Calculated properties

ScMgSi in Pnma was studied in r2SCAN, where its calculated band gap equals 0.00 eV.

Within HSE06, KCuSc<sub>2</sub>S<sub>4</sub> in Cmcm is found to have a calculated band gap of 1.66 eV.